Compound & Space group & Case & Functional & Result \\
\hline
Bi$_{11}$GaF$_{36}$ & C2 & NSP calculation & r2SCAN0 & ΔE$_{f}$ -2.61 eV/atom \\
AgMg$_{2}$GaTe$_{4}$ & I-42m & - & r²SCAN & ρ 4.75 g/cm^3; decomposition energy (negative if stable) 13 meV/atom; crystal binding energy relative to isolated atoms 2.96 eV/atom \\
L12-ordered Cu$_{3}$Ag & - & fluorine in an interstitial position & r²SCAN & F–host binding energy for a single guest atom 1.56 eV; change in cell volume induced by one extra fluorine atom 13.0 Å³; difference in total cell magnetic moment (with minus without one interstitial F atom) 0.00 Bohr magnetons \\
In$_{3}$AsSe$_{3}$ & Cm & - & DD-RSH-CAM with spin-orbit coupling & calculated DD-RSH-CAM minimum direct gap minus fundamental gap 0.00 eV \\